Calculations on Pt1 S8 Sn3 (space group P3̄m1, No. 164) with LDA (VWN) (remark: doubtful: it includes the strain energy of another functional's geometry) yield a mixing enthalpy with respect to P3̄m1 SnS₂ and P3̄m1 PtS₂ of -20.30 meV/atom.